DFT results

1. a-InGaZnO<sub>4</sub> at a low density of 5.24 g/cm³, O atom (bonded to 2 In and 2 Zn; 2.98 Å from the defect) at interstitial H (charge -1; as a hydroxyl; nearest metals Zn at 2.7 Å, In at 2.8 Å, Ga at 2.8 Å, In at 3.0 Å and Zn at 3.1 Å): DFT (r2SCAN) (remark: not checked against measurements; a learned potential made the glass; metals trap two of the electrons, and in HSE06 such forms are almost never as stable as charge +1; includes a lasting rearrangement of the glass; without the cell's charged background, about 0.2 eV higher per unit of positive charge; with the core hole its sign may differ) initial-state ΔBE(O 1s) vs. the O mean in the defect-free film 0.24 eV, ΔE<sub>B</sub>(O 1s, initial state) with respect to the same site in the defect-free cell -0.25 eV